DFT results

When the (11-20) surface of Ba2OS in R-3m (4.1 Å film) is calculated with PBE+D3(BJ), the valence band maximum below the vacuum level is 3.19 eV.

When bismuth incorporated on the tantalum sublattice (Bi_Ta) in 1T-S2Ta (Bi doping level: 25%) is calculated with r²SCAN, the average DOS within approximately ±0.4 eV of the Fermi level is 0.330 states/eV per atom.

We ran GGA-PBE on carbon incorporated on the nitrogen sublattice (C_N) (site 3 of 4) in GeN4SnZn2 in Pc (C doping level: 6.25%) and found that its lattice constant a is 5.423 Å, its b is 6.688 Å, its c-axis length is 5.689 Å, its average nearest-neighbor distance at the 4-coordinate dopant site is 2.071 Å and its lattice volume change on a per-atom basis is 0.519 %.

When Zn3HgS2Te2 in P3m1 is calculated with SevenNet-0 (machine-learned potential), the elastic constant C11 is 51.09 GPa, the elastic constant C12 is 44.28 GPa, the elastic constant C13 is 31.75 GPa, the elastic constant C33 is 79.68 GPa, the elastic constant C44 is -4.47 GPa and the maximum zone-centre phonon frequency ω_max of the modelled cell is 260.6 cm⁻¹.

We ran r2SCAN+D4 on Mg2Te5Zn3 (010) in R3m (slab thickness = 6.6 Å) and found that its electron affinity χ is 3.29 eV.

We ran PW91 on Si2TaTi (100) in Cmmm (slab thickness = 8.9 Å) and found that its work function Φ is 4.08 eV.

When Ga6Te4SeS in Cm is calculated with PBE+D3(BJ), the volume per atom is 27.9 A^3/atom.

We ran GGA-PBE on zinc blende ClCu (110) (slab thickness = 16.9 Å) (remark: doubtful: it includes the strain energy of another functional's geometry) and found that its surface energy per unit area is -0.30 J/m2.

We ran PET-MAD-S 1.6 (machine-learned potential) on a neutral missing tungsten atom (v_W) in S4WZr in P-6m2 (supercell size: 24 atoms, reference: pure elements) (remark: doubtful: it includes the strain energy of another functional's geometry) and found that its defect formation enthalpy ΔH_f is 5.15 eV.

When a neutral missing silicon atom (v_Si) (site 2 of 4) in CSi4 in C2/m (30-atom simulation cell, Si-rich chemical potentials) is calculated with r2SCAN+rVV10, the defect formation enthalpy ΔH_f is 1.18 eV.

When the (100) surface of Li3PS4 in I-42m (8.4 Å film) is calculated with GGA-PBE, the surface energy per unit area is 0.45 J/m2.

When an atomically thin sheet of MoSSe3W in Cm (1L) is calculated with HSE, the calculated minimum direct band gap is 2.094 eV.

When a slab model of the (100) surface of AgIn (around 7 Å in thickness, indices relative to the ordered structure's axes, outermost In exchanged for Al) is calculated with r²SCAN, the work function Φ is 4.48 eV.

When bismuth incorporated on the tellurium sublattice (Bi_Te) (3-fold site) in a sheet of Sb2Te3 (on 1 of 21 sublattice sites) is calculated with r2SCAN+D3(BJ) (remark: doubtful), the work function Φ is 5.03 eV.

We ran GGA-PBEsol on a neutral missing calcium atom (v_Ca) in CaMgTe2 in P3m1 (referenced to the elemental phases, 36 atoms per supercell, biaxial ε_∥ = +1.2% in (0001)) and found that its defect formation enthalpy ΔH_f is 4.77 eV.

When AlTi (10-10) in P-3m1 (slab thickness = 10.2 Å) is calculated with LDA, the average DOS within approximately ±0.2 eV of the Fermi level is 1.025 states/eV per atom.

We ran GGA-PBE on the (100) surface of LaRhGe3 in I4mm (8.9 Å film) and found that its surface energy per unit area is 0.93 J/m2.

When Al3Ga2 (010) in Immm (slab thickness = 4.1 Å) is calculated with GGA-PBEsol, the surface energy per unit area is 0.94 J/m2.

When a neutral missing strontium atom (v_Sr) (site 2 of 2) in MgN4Sr4Zn in Cmmm (supercell size: 30 atoms, reference: pure elements) is calculated with LDA (remark: doubtful: it includes the strain energy of another functional's geometry), the defect formation enthalpy ΔH_f is 5.70 eV.

We ran GGA-PBE on a neutral missing scandium atom (v_Sc) in a sheet of Sc2SeTe2 (35-atom simulation cell) (remark: doubtful: the moment doesn't fit the electron count, so bands are partly filled on this k-mesh) and found that its total spin moment per cell is 1.996 Bohr magnetons and its max. atomic spin moment m_s is 0.230 Bohr magnetons.

We ran LDA on MgO6Zn5 in P-4m2 (remark: doubtful: it includes the strain energy of another functional's geometry) and found that its mixing energy relative to MgO and ZnO in the Pm-3n structure is -2.659 meV per atom.

We ran EAM (force field) on Co2Mo3Ta3W in R3 and found that its volume per atom is 15.6 A^3/atom.

When AgCoO2 (11-20) in R-3m (slab thickness = 5.7 Å) is calculated with PET-OMAD-S (machine-learned potential), the surface energy per unit area is 1.53 J/m2.

When germanium incorporated on the antimony sublattice (Ge_Sb) in AlInNSb in R3m (on 1 of 7 sublattice sites) is calculated with GGA-PBEsol, the substitutional energy is -0.01 eV.